{"compound": "Mo1 W1", "space_group": "Cmmm", "system": "under uniaxial strain of +1% in the [001] direction", "method": "DFT (PBEsol)", "electronic DOS in a window of about ±0.2 eV centered on the Fermi energy [states/eV per atom]": 0.527, "average Fermi velocity [10⁵ m/s]": 8.028, "σ_uniaxial (tensile > 0) [GPa]": 3.297}
{"compound": "Cs1 Rb1", "space_group": "P4/mmm", "method": "DFT (PBE)", "cell volume per atom [Å³/atom]": 103.3}
{"compound": "ZnSnO3", "space_group": "R3c", "system": "-2.4% biaxial strain in the (0001) plane", "method": "PW91", "calculated E_gap [eV]": 1.17, "experiment": "unstrained ZnSnO3 (R3c): band gap = 3.4 eV"}
{"compound": "Li8 O6 Zr1", "space_group": "R3̄", "system": "under an applied pressure of 9 GPa", "method": "DFT (PBEsol)", "cell volume per atom [Å³/atom]": 8.2}
{"compound": "Ga1 Lu5 N8 Y2", "space_group": "P4/mmm", "method": "PET-OMat-S (machine-learned potential)", "cell volume per atom [Å³/atom]": 13.4}
{"compound": "Ga1 In1 Sb2", "space_group": "P3m1", "method": "DFT (PBE)", "E_form [eV atom⁻¹]": -0.11}
{"compound": "SrGeO₃ (strontium metagermanate)", "space_group": "R32", "system": "under an applied pressure of 20 GPa", "method": "DFT (PBEsol)", "conduction-band effective mass [m0]": 0.38}
{"compound": "CdTe (cadmium(II) telluride)", "system": "+2% (111) biaxial strain, out-of-plane dimension fixed", "method": "CHGNet 0.3.0+D3(BJ) (machine-learned potential)", "softest optical mode frequency at q = 0 (negative if unstable) [cm⁻¹]": 105.1}
{"compound": "Hf2 S1 Se3", "space_group": "P3̄m1", "system": "P3̄m1 configuration, 12% heteroatomic pairs", "method": "DFT-LDA", "remark": "doubtful: it includes the strain energy of another functional's geometry", "ΔE relative to the P3̄m1 ordered structure (25% unlike pairs) [meV per atom]": -0.348}
{"compound": "Ga1 Mn1 Ni2", "space_group": "Fm3̄m", "system": "under uniaxial strain of +1.5% in the [111] direction", "method": "r2SCAN meta-GGA", "electronic DOS in a window of about ±0.2 eV centered on the Fermi energy [states/eV per atom]": 0.682, "average Fermi velocity [10⁵ m/s]": 4.319, "spin polarization ratio near the Fermi energy [%]": -48.42, "maximum spin magnetic moment on a single atom [Bohr magnetons]": 3.708, "experiment": "unstrained Ga1 Mn1 Ni2 (L2_1, Fm-3m): ordered moment = 2.74 μB (for Mn, extrapolated to 0 K by fit, polarised neutron scattering)"}
{"compound": "Co4 Ti1 W1", "space_group": "Pmma", "method": "PET-OMat-S (machine-learned potential)", "E_form [eV atom⁻¹]": -0.14}
{"compound": "Ag1 Cs1 Mg1 Se2", "space_group": "P4̄m2", "method": "DFT (PBEsol)", "density [g cm⁻³]": 4.634, "nearest-neighbor distance averaged over all atoms [Å]": 2.882, "cell parameter a [Å]": 4.620, "length of lattice vector c [Å]": 7.100, "average distance from the Ag site to its 8 nearest neighbors [Å]": 3.219}